Simulation summary

r²SCAN gives the (11$\bar{2}$0) 180° domain wall in R3c LiNbO$_{3}$ (180° Y wall under -1% basal-plane biaxial strain) a domain-wall width, defined as 2ξ of the fitted tanh profile of 2.5 Å.